DFT results

Within HSE06, an O vacancy with added NH near the interface of amorphous Al2O3 on amorphous SiO2 (1.2 Å into the amorphous Al2O3 from interface 1) (remark: one site in one model; a metastable level; the passivant doesn't stay bonded at the defect; this method missed its lab check) is found to have a transition level above valence band of amorphous Al2O3 (+2/+1) of 1.40 eV and a transition level above valence band of amorphous Al2O3 (+1/0) of 1.17 eV.